{"compound": "Ge2In2Te5", "space_group": "P-3m1, trigonal", "method": "r2SCAN+rVV10", "formation enthalpy [eV atom⁻¹]": -0.2}